Simulation summary

## Ca6Mg2C (space group Fm-3m)
PBEsol results
Hill-averaged shear modulus GH: 12.48 GPa
polycrystalline Young's modulus (Hill): 32.17 GPa
C11: 34.77 GPa
C12: 20.63 GPa
C44: 18.26 GPa
Poisson's ratio (Hill): 0.288

## hafnium germanate (space group I41/amd)
PET-OMAD-S (machine-learned potential) results
Hill-averaged shear modulus GH: 88.40 GPa
polycrystalline Young's modulus (Hill): 232.6 GPa
C11: 372.7 GPa
C12: 79.87 GPa
C13: 141.4 GPa
C33: 444.2 GPa

## Be2HgZnTe4 (space group Cm)
SevenNet-l3i5 (machine-learned potential) results
Hill-averaged shear modulus GH: 19.01 GPa
polycrystalline Young's modulus (Hill): 49.88 GPa
Poisson's ratio (Hill): 0.312
longitudinal sound velocity vl (polycrystalline): 3.433 km s⁻¹
polycrystalline shear wave velocity: 1.796 km s⁻¹
Debye temperature derived from elastic moduli: 197.0 K

## Ca2GeSiN4 (space group I-4)
PET-OMAD-S+D3(BJ) (machine-learned potential) results
Hill-averaged shear modulus GH: 66.60 GPa
polycrystalline Young's modulus (Hill): 171.5 GPa
C11: 343.3 GPa
C12: 77.06 GPa
C13: 95.99 GPa
C33: 124.7 GPa

## NaSr2InBr6 (space group R3)
MACE-MPA-0 (machine-learned potential) results
Hill-averaged shear modulus GH: 5.61 GPa
polycrystalline Young's modulus (Hill): 15.26 GPa
C11: 26.09 GPa
C12: 15.60 GPa
C13: 15.04 GPa
C33: 20.96 GPa

## Cs3GaF6 (space group P-1)
PET-MAD-S 1.6+D3(BJ) (machine-learned potential) results
Hill-averaged shear modulus GH: 6.16 GPa
polycrystalline Young's modulus (Hill): 17.53 GPa
ω_max(Γ) of the simulation cell: 523.8 cm-1
Poisson's ratio (Hill): 0.422
longitudinal sound velocity vl (polycrystalline): 3.110 km s⁻¹
polycrystalline shear wave velocity: 1.140 km s⁻¹

## Y4ZnGa3 (space group P4/mmm)
PET-OMat-S (machine-learned potential) results
Hill-averaged shear modulus GH: 27.74 GPa
polycrystalline Young's modulus (Hill): 72.57 GPa
C11: 120.9 GPa
C12: 11.18 GPa
C13: 56.69 GPa
C33: 75.99 GPa

## SrCuYSe3 (space group P21/m)
PET-OMAD-S+D3(BJ) (machine-learned potential) results
Hill-averaged shear modulus GH: 31.92 GPa
polycrystalline Young's modulus (Hill): 80.15 GPa
Poisson's ratio (Hill): 0.256
longitudinal sound velocity vl (polycrystalline): 4.143 km s⁻¹
polycrystalline shear wave velocity: 2.374 km s⁻¹
Debye temperature derived from elastic moduli: 274.9 K

## InGa2PAs2 (space group Cm)
PBEsol results
Hill-averaged shear modulus GH: 38.77 GPa
polycrystalline Young's modulus (Hill): 97.74 GPa
Poisson's ratio (Hill): 0.261
calculated Vickers hardness (empirical relation): 5.854 GPa
longitudinal sound velocity vl (polycrystalline): 4.831 km s⁻¹

## MnHg3Se4 (space group P-42m)
PBEsol results
Hill-averaged shear modulus GH: 13.08 GPa
polycrystalline Young's modulus (Hill): 36.22 GPa
C11: 61.69 GPa
C12: 48.65 GPa
C13: 46.99 GPa
C33: 62.72 GPa

## LuCN2F (space group Cmcm)
PET-OMAD-S (machine-learned potential) results
remark: doubtful: it relaxed to a cell whose proportions differ from the given one's by over 8%
Hill-averaged shear modulus GH: 50.88 GPa
polycrystalline Young's modulus (Hill): 119.8 GPa
Poisson's ratio (Hill): 0.177
longitudinal sound velocity vl (polycrystalline): 4.378 km s⁻¹
polycrystalline shear wave velocity: 2.743 km s⁻¹
Debye temperature derived from elastic moduli: 398.5 K

## WRuIr2 (space group Cmcm)
PET-MAD-S 1.6 (machine-learned potential) results
Hill-averaged shear modulus GH: 172.0 GPa
polycrystalline Young's modulus (Hill): 428.7 GPa
Poisson's ratio (Hill): 0.246
longitudinal sound velocity vl (polycrystalline): 5.129 km s⁻¹
polycrystalline shear wave velocity: 2.977 km s⁻¹
Debye temperature derived from elastic moduli: 405.0 K

## TiNbCu2 (space group P4/mmm)
PET-OMAD-S (machine-learned potential) results
Hill-averaged shear modulus GH: 50.33 GPa
polycrystalline Young's modulus (Hill): 135.6 GPa
C11: 186.3 GPa
C12: 122.2 GPa
C13: 122.5 GPa
C33: 226.9 GPa

## HfMnGa (space group I4mm)
r2SCAN results
Hill-averaged shear modulus GH: 73.04 GPa
polycrystalline Young's modulus (Hill): 190.0 GPa
C11: 261.4 GPa
C12: 98.30 GPa
C13: 129.1 GPa
C33: 200.5 GPa

## RbNaNb2O6 (space group Pm)
MACE-MPA-0 (machine-learned potential) results
Hill-averaged shear modulus GH: 49.81 GPa
polycrystalline Young's modulus (Hill): 123.4 GPa
Poisson's ratio (Hill): 0.239
longitudinal sound velocity vl (polycrystalline): 5.602 km s⁻¹
polycrystalline shear wave velocity: 3.282 km s⁻¹
Debye temperature derived from elastic moduli: 449.4 K

## Ba2LaLuPd4P4 (space group C2/m)
MACE-MPA-0 (machine-learned potential) results
Hill-averaged shear modulus GH: 30.09 GPa
polycrystalline Young's modulus (Hill): 80.26 GPa
ω_max(Γ) of the simulation cell: 281.5 cm-1
excess enthalpy over a mechanical mixture of P-3m1 BaLaPd2P2 and P-3m1 BaLuPd2P2: 9.792 meV per atom
Poisson's ratio (Hill): 0.334
longitudinal sound velocity vl (polycrystalline): 4.113 km s⁻¹

## ZnCd3O8 (space group R-3)
MACE-MPA-0 (machine-learned potential) results
Hill-averaged shear modulus GH: 36.45 GPa
polycrystalline Young's modulus (Hill): 99.30 GPa
ω_max(Γ) of the simulation cell: 758.0 cm-1
excess enthalpy over a mechanical mixture of Pa-3 ZnO2 and Pa-3 CdO2: 15.99 meV per atom
Poisson's ratio (Hill): 0.362
longitudinal sound velocity vl (polycrystalline): 5.299 km s⁻¹

## Al7P2AsSb4 (space group R3m)
PET-OMAD-S (machine-learned potential) results
Hill-averaged shear modulus GH: 29.63 GPa
polycrystalline Young's modulus (Hill): 76.14 GPa
C11: 101.6 GPa
C12: 38.38 GPa
C13: 33.80 GPa
C33: 116.1 GPa

## chalcopyrite CuBS2
PET-OMAD-S (machine-learned potential) results
Hill-averaged shear modulus GH: 63.51 GPa
polycrystalline Young's modulus (Hill): 162.3 GPa
C11: 183.8 GPa
C12: 95.07 GPa
C13: 92.54 GPa
C33: 169.2 GPa

## Hf2V3Co (space group R-3m)
MACE-MPA-0 (machine-learned potential) results
Hill-averaged shear modulus GH: 49.30 GPa
polycrystalline Young's modulus (Hill): 133.6 GPa
C11: 209.3 GPa
C12: 118.5 GPa
C13: 121.1 GPa
C33: 251.7 GPa

## MgTlBiCl6 (space group P312)
PET-OMat-S (machine-learned potential) results
Hill-averaged shear modulus GH: 6.01 GPa
polycrystalline Young's modulus (Hill): 16.00 GPa
C11: 32.76 GPa
C12: 18.36 GPa
C13: 10.75 GPa
C33: 14.65 GPa

## Sc5Al3N8 (space group P4mm)
PBEsol results
Hill-averaged shear modulus GH: 168.5 GPa
polycrystalline Young's modulus (Hill): 402.7 GPa
C11: 403.8 GPa
C12: 111.0 GPa
C13: 130.6 GPa

## PtAg4Sn (space group C2/m)
PBEsol results
Hill-averaged shear modulus GH: 30.54 GPa
polycrystalline Young's modulus (Hill): 84.92 GPa
Poisson's ratio (Hill): 0.390
longitudinal sound velocity vl (polycrystalline): 3.756 km s⁻¹
polycrystalline shear wave velocity: 1.593 km s⁻¹
Debye temperature derived from elastic moduli: 207.9 K

## MgHg3S2SeTe (space group Cm)
MACE-MPA-0 (machine-learned potential) results
Hill-averaged shear modulus GH: 13.10 GPa
polycrystalline Young's modulus (Hill): 34.98 GPa
ω_max(Γ) of the simulation cell: 296.2 cm-1
excess enthalpy over a mechanical mixture of Cm Hg4S2SeTe and Cm Mg4S2SeTe: 9.278 meV per atom
Poisson's ratio (Hill): 0.335
longitudinal sound velocity vl (polycrystalline): 2.889 km s⁻¹